Computed values

4H-SiC, C-Sc pair (C_Si–Sc_Si), 4H polytype, charge 0, spin 1/2, on the hexagonal site of Si and the quasi-cubic site of Si, about Cs symmetry, nucleus: C with 4 Si at 1.88 Å, 2.9 Å from the atom with the most spin, mean of 2 alike | PBEsol on HSE06 geometries | isotropic ¹³C hyperfine coupling constant 15.4 MHz | dipolar part of the ¹³C hyperfine interaction, (A∥ − A_iso)/2 5.55 MHz | net unpaired spin inside the atomic Voronoi polyhedron 0.052 electrons